DFT results

r²SCAN run on rhombohedral Al2N4ScY [R-3m] finished: calculated smallest valence-to-conduction band gap at the same k-point = 1.665 eV
HSE06@PBE run on orthorhombic BaO7Sn2Zr [Imma] finished: calculated smallest valence-to-conduction band gap at the same k-point = 3.934 eV